compound, space group, case, functional, remark, result
CaNb6Sn6, P6/mmm, -, r2SCAN+SOC, -, electronic DOS in a window of about ±0.4 eV centered on the Fermi energy 0.481 states/eV per atom
tetragonal Ag₂CuSbTe₄, I4̄2m, "Zn_Cu, 1 in 5", r2SCAN+rVV10, -, electronic DOS in a window of about ±0.4 eV centered on the Fermi energy 0.387 states/eV per atom
orthorhombic Zr₂TiCo₂Si₃, Cmc2₁, -, DFT (PBEsol), -, electronic DOS in a window of about ±0.4 eV centered on the Fermi energy 0.782 states/eV per atom; alloy formation enthalpy from the Cmcm parent compounds Zr₃Co₂Si₃ and Ti₃Co₂Si₃ 11.96 meV atom⁻¹
tetragonal YAu₂Al₄Si, P4/nmm, "Cu_Au (5-fold site), 1 in 8", DFT (r2SCAN), -, electronic DOS in a window of about ±0.4 eV centered on the Fermi energy 0.201 states/eV per atom
trigonal Ba₃SrMg₈, P3m1, "v_Mg[0] (site 1 of 4), 36-atom cell", DFT (PBEsol), -, electronic DOS in a window of about ±0.4 eV centered on the Fermi energy 0.842 states/eV per atom
Sr2CaPd3Sb4, P-4m2, "neutral Sb-on-Pd antisite (5-fold site), 30-atom cell", SOGGA11, -, electronic DOS in a window of about ±0.4 eV centered on the Fermi energy 0.418 states/eV per atom
orthorhombic Sr₂Pd₃AsP₂, Immm, "v_Sr[0] (next to 4 As, 2 P and 8 Pd), 32-atom cell", SG4, -, electronic DOS in a window of about ±0.4 eV centered on the Fermi energy 0.443 states/eV per atom
Ga5Al3N7P, Cm, "Mn substituting for Al (site 2 of 3), 1 in 6", DFT (PBEsol), "doubtful: the moment doesn't fit the electron count, so bands are partly filled on this k-mesh", electronic DOS in a window of about ±0.4 eV centered on the Fermi energy 0.102 states/eV per atom; spin polarization near the Fermi level 79.92 %; M_tot per cell 4.503 μ_B; largest atomic spin magnetic moment 3.618 μ_B
tetragonal Sr₂Pd₄AuGa₃, P4̄m2, "Auᵢ[0], 30-atom cell", DFT (r2SCAN), doubtful: a label or description may not fit the structure that was computed, electronic DOS in a window of about ±0.4 eV centered on the Fermi energy 0.409 states/eV per atom
tetragonal SrCo₂PAs, I4mm, "Rh_Co, 1 in 10", DFT (PBEsol), -, electronic DOS in a window of about ±0.4 eV centered on the Fermi energy 0.709 states/eV per atom; spin polarization near the Fermi level 13.68 %; M_tot per cell 3.098 μ_B; largest atomic spin magnetic moment 0.406 μ_B
hcp Ag, -, "Li_Ag, 2.78% Li", optPBE-vdW, -, electronic DOS in a window of about ±0.4 eV centered on the Fermi energy 0.277 states/eV per atom
Sc2CuGa2, P4/mbm, "neutral Ga-on-Cu antisite, 30-atom cell", r2SCAN+rVV10, -, electronic DOS in a window of about ±0.4 eV centered on the Fermi energy 0.522 states/eV per atom